- HgCd3Se4 in P-43m, (110) surface, ending in Cd2Se2 over HgCdSe2, from the bulk band edges: r2SCAN+rVV10 E_vac − E_VBM 5.81 eV
- K3Co2F7(311) surface in C2, top layer KF, then Co and 2 F, from the bulk band edges: r2SCAN+U E_vac − E_VBM 5.84 eV